| formula | space group | theory | DOS near EF (about ±0.4 eV) [states/eV per atom] |
|---|---|---|---|
| NbMoAlC | P6₃mc, hexagonal | r2SCAN+rVV10 | 0.428 |